First-principles data

Compound, System, Functional, Remark, Result
CaTiO₃-based perovskite alloy with 1 Y on the Ti sublattice and 1 F on the O sublattice per 8 formula units, "zero-stress geometry in P1, lowest-energy atomic arrangement found, axes chosen so that a_pc ≤ b_pc ≤ c_pc", PBEsol, not checked against measurements; includes local shifts around the defects, mean Ti polar displacement ⟨u_a⟩ 0.060 Å; mean polar displacement Δ_Ti along b 0.066 Å; mean polar off-centring of titanium along the c axis 0.012 Å
rutile-type TiO₂ with 1 substitutional Mg on the Ti sublattice and 1 vacancy on the O sublattice per 8-formula-unit cell, "(001) epilayer, +2% biaxial strain, most stable atomic arrangement identified, sp. gr. Cm, ideal rutile crystal axes chosen so that a ≤ b", r2SCAN+rVV10, not checked against measurements; functionals disagree on whether it's polar; undoped rutile TiO2 comes out much too soft; includes local shifts around the defects, mean Ti polar displacement ⟨u_a⟩ 0.009 Å; mean polar displacement Δ_Ti along b 0.009 Å; mean polar off-centring of titanium along the c axis 0.080 Å
Ruddlesden-Popper form of Ba₂TiO₄, "(001) film at 0% biaxial strain, space group Fmm2, the ideal Ruddlesden-Popper cell's axes a ≤ b", PBEsol, not checked against measurements; functionals disagree on whether it's polar, mean Ti polar displacement ⟨u_a⟩ 0.053 Å; mean polar displacement Δ_Ti along b 0.053 Å; mean polar off-centring of titanium along the c axis 0.000 Å
CaTiO₃-based perovskite alloy with 3 La on the Ca sublattice and 3 Al on the Ti sublattice per 8 formula units, "single SQS, zero stress, space group P1, pseudocubic axes with a ≤ b ≤ c", LDA, not checked against measurements; the perovskite cell's tilts and polarity may come from its cation order; includes local shifts around the defects, mean Ti polar displacement ⟨u_a⟩ 0.000 Å; mean polar displacement Δ_Ti along b 0.016 Å; mean polar off-centring of titanium along the c axis 0.043 Å
rutile TiO2 with 2 Sc for Ti and 1 O vacancy in 8 formula units, "lowest arrangement found, (101) film clamped to the lattice of SnO2, space group P1, the ideal rutile cell's axes", r2SCAN+rVV10, not checked against measurements; undoped rutile TiO2 comes out much too soft; includes local shifts around the defects, "mean Ti polar displacement ⟨u_a⟩ 0.063 Å; mean polar displacement Δ_Ti along b 0.063 Å; mean polar off-centring of titanium along the c axis 0.002 Å; ionic polarisation (point-charge model, formal valences) 8.2 μC cm⁻²"
"(Al + F)-doped rutile TiO₂ (8-f.u. cell, 1 Ti replaced with Al, 1 O replaced with F)", "most stable structure found, P1 symmetry, (110) film epitaxially constrained to SnO₂, axes referred to ideal rutile with a ≤ b", PBEsol, not checked against measurements; undoped rutile TiO2 comes out much too soft; includes local shifts around the defects, mean Ti polar displacement ⟨u_a⟩ 0.068 Å; mean polar displacement Δ_Ti along b 0.029 Å; mean polar off-centring of titanium along the c axis 0.087 Å
4-formula-unit SrTiO₃ perovskite supercell with 1 Hf substituted for Ti, "(001) layer biaxially strained by +3%, P2 space group, pseudocubic a axis no longer than b", PBEsol, not checked against measurements; for one orientation of the dopants; its symmetry isn't settled; omits the quantum motion that keeps real SrTiO3 non-polar; includes local shifts around the defects, mean Ti polar displacement ⟨u_a⟩ 0.144 Å; mean polar displacement Δ_Ti along b 0.144 Å; mean polar off-centring of titanium along the c axis 0.000 Å
rutile-type TiO₂ with 2 substitutional Al on the Ti sublattice and 1 vacancy on the O sublattice per 16-formula-unit cell, "(100) epilayer commensurately strained on RuO₂, most stable atomic arrangement identified, sp. gr. P1, crystallographic axes of ideal rutile", PBEsol, not checked against measurements; the rutile cell can't hold a distortion that may lower it; undoped rutile TiO2 comes out much too soft; includes local shifts around the defects, mean Ti polar displacement ⟨u_a⟩ 0.044 Å; mean polar displacement Δ_Ti along b 0.042 Å; mean polar off-centring of titanium along the c axis 0.119 Å